At the PBEsol on HSE06 geometries level, Cl on O's site next to a vacancy of O in monoclinic ZrO2 (P21/c) (charge -2, spin 1/2, on the O site with 4 Zr at a mean 2.21 Å and the O site with 3 Zr at a mean 2.09 Å, about C1 symmetry, nucleus: Zr with 6 O at 2.06 to 2.26 Å, 3.47 Å from the atom with the most spin) (remark: hardly checked against measurements for such a metal; much of the isotropic part may be the PAW potential's error; the isotropic part is numerically unsure by about 3 MHz; the orbital term is left out, and may be large; the isotropic part lacks core polarization) shows an isotropic component of the ⁹¹Zr hyperfine tensor of -3.80 MHz.
At the PBEsol on HSE06 geometries level, interstitial H next to interstitial H in HfZrO4 (Pc) (polar orthorhombic phase, Hf and Zr in alternate (001) planes, charge -1, spin 1/2, about C1 symmetry, nucleus: Zr with 7 O at 2.06 to 2.33 Å and 1 H at 2.22 Å, 3.71 Å from the atom with the most spin) (remark: hardly checked against measurements for such a metal; this charge is never the stable one; much of the isotropic part may be the PAW potential's error; the isotropic part is numerically unsure by about 3 MHz; the orbital term is left out, and may be large; the isotropic part lacks core polarization) shows an isotropic component of the ⁹¹Zr hyperfine tensor of 10.8 MHz.